crystal; symmetry; system; method; lowest optical phonon at the zone centre (negative if imaginary) [cm⁻¹]
ZnMg; P-6m2, hexagonal; under biaxial strain of +1.5% in the (0001) plane, other dimensions fixed; DFT-LDA; 140.5